Simulation summary

We ran revTPSS on HfVO₄ (Pmn2₁) and found that its DOS near EF (about ±0.4 eV) is 0.267 states/eV per atom and its max. atomic spin moment ms is 0.981 μB.
We ran WC on PdAu4Cu3Sn4 (C2/m) (+1.6% uniaxial strain along [010]) and found that its DOS near EF (about ±0.4 eV) is 0.355 states/eV per atom.